{"formula": "Ni3C", "sg": "R-3c", "case": "S substituting for C, 1 in 8", "xc": "r2SCAN+rVV10", "density of states N(E) averaged over approximately EF ± 0.4 eV [states/eV per atom]": 0.572}
{"formula": "CoAlSi", "sg": "F-43m", "case": "neutral Al-on-Si antisite, 24-atom cell", "xc": "rev-vdW-DF2", "density of states N(E) averaged over approximately EF ± 0.4 eV [states/eV per atom]": 0.631}